Simulation summary

PET-OMat-S (machine-learned potential) predicts that Zn2Ni4Ti3Hf3 in I4mm (44% unlike-species pairs, I4mm ordering) has a relative energy taking the I4/mmm atomic ordering with 100% unlike-species pairs as zero of 2.704 meV/atom.